DFT results

Formula  Space group  Case  experimental value  Theory  Result
Ba2P7I  P21/m  -  -  DFT-HSE06  calculated band gap 2.31 eV
AcN  Fm-3m, no. 225  -  -  DFT-HSE06  calculated least direct gap 0.51 eV
Pt<sub>3</sub>P<sub>2</sub>  Ibam, no. 72  -  -  DFT-r2SCAN  formation energy -0.43 eV/atom
MgRhSb  F-43m, no. 216  -  -  DFT-r2SCAN  magnetic moment 0.00 μB/atom
Zn<sub>2</sub>GaSe<sub>3</sub>Br  P1, no. 1  -  -  DFT-HSE06  calculated band gap 2.78 eV
La<sub>3</sub>Co<sub>4</sub>Ge<sub>2</sub>Si<sub>2</sub>  Immm, no. 71  -  -  DFT-r2SCAN  formation energy -0.56 eV/atom
RhPtSb<sub>2</sub>  P-3m1, no. 164  (10-10) face  -  RPBE  adsorption energy of CH3 by RPBE 1.07 eV
ThNCl  P4/nmm  (001) surface  -  r2SCAN+rVV10  surface energy 0.41 J/m2
Sc3AlO6  R-3  -  -  DFT-r2SCAN  density 3.90 g/cm³; energy above competing phases -1 meV/atom; cohesive energy 6.99 eV/atom
(dimethylamino)trimethylgermane at 330 °C  -  -  -  B3LYP-D3(BJ) saddle energies with OrbMol vibrations in transition-state theory  log10 of the selectivity for oxide 7.47
AlOCl  Pmmn  -  density = 2.6 g/cm³ (powder, X-ray density, X-ray diffraction)  r2SCAN+rVV10  density 2.95 g/cm³; energy above competing phases 5 meV/atom; cohesive energy 5.33 eV/atom
LiTi2Os3Si3  Amm2  (011) surface  -  PET-MAD  adsorption energy of whole N2 by a learned potential, which relaxed the structures -1.38 eV
Sr<sub>2</sub>MnZrO<sub>6</sub>  Fm-3m, no. 225  -  -  r2SCAN+U  magnetic moment 0.00 μB/atom
rock-salt CaSe  Fm-3m  -  density = 3.8 g/cm³ (cubic, 298 K), cohesive energy = 191 kcal/mol (298 K)  r2SCAN+rVV10  density 3.83 g/cm³; energy above competing phases -394 meV/atom; cohesive energy 4.79 eV/atom
K<sub>3</sub>PO<sub>4</sub>  Pmmn, no. 59  -  -  DFT-r2SCAN  magnetic moment 0.00 μB/atom
MoC/HfO<sub>2</sub> (2.9 nm)/SiO<sub>2</sub> (0.4 nm) with 1 Al in the cap plane and 2 Pt in the contact plane  -  -  -  PBEsol interface line-up with HSE06 oxide band edges  effective work function 4.58 eV